Calculated properties

## CuAg14Au [Amm2]
DFT (r2SCAN) results
mean Bader charge (Cu): 0.17 e
mean Bader charge (Ag): 0.02 e
mean Bader charge (Au): -0.40 e

## Ag6GaSn [P4/mmm]
DFT (r2SCAN) results
mean Bader charge (Ag): -0.09 e
mean Bader charge (Ga): 0.25 e
mean Bader charge (Sn): 0.26 e

## NaCa6TiSi4O16(O2) [P-1]
DFT (r2SCAN) results
mean Bader charge (Na): 0.89 e
mean Bader charge (Ca): 1.62 e
mean Bader charge (Ti): 2.39 e
mean Bader charge (Si): 3.31 e
mean Bader charge (O): -1.46 e

## SrMgAu2Ge [Imm2]
DFT (r2SCAN) results
mean Bader charge (Sr): 1.43 e
mean Bader charge (Mg): 1.57 e
mean Bader charge (Au): -1.13 e
mean Bader charge (Ge): -0.74 e

## zinc indium sulfide [P2/m]
r2SCAN+rVV10 results
mean Bader charge (Zn): 0.96 e
mean Bader charge (In): 1.41 e
mean Bader charge (S): -0.94 e

## cesium dititanate [C2/m]
DFT (r2SCAN) results
mean Bader charge (Cs): 0.85 e
mean Bader charge (Ti): 2.24 e
mean Bader charge (O): -1.24 e

## La8CoPt2 [C2/m]
DFT (r2SCAN) results
mean Bader charge (La): 0.71 e
mean Bader charge (Co): -1.59 e
mean Bader charge (Pt): -2.06 e

## BaAuAl3 [I4mm]
DFT (r2SCAN) results
mean Bader charge (Ba): 1.20 e
mean Bader charge (Au): -2.48 e
mean Bader charge (Al): 0.43 e

## KPrTe2 [R-3m]
r2SCAN+rVV10 results
mean Bader charge (K): 0.79 e
mean Bader charge (Pr): 1.79 e
mean Bader charge (Te): -1.29 e

## FeGeSbO6 [P-31c]
r2SCAN+U results
mean Bader charge (Fe): 2.02 e
mean Bader charge (Ge): 2.53 e
mean Bader charge (Sb): 3.07 e
mean Bader charge (O): -1.27 e

## Rb2ThSnTe4 [P2/m]
r2SCAN+rVV10 results
mean Bader charge (Rb): 0.78 e
mean Bader charge (Th): 2.05 e
mean Bader charge (Sn): 0.78 e
mean Bader charge (Te): -1.09 e

## Zr6Al2P [P-62m]
DFT (r2SCAN) results
mean Bader charge (Zr): 0.83 e
mean Bader charge (Al): -1.43 e
mean Bader charge (P): -2.10 e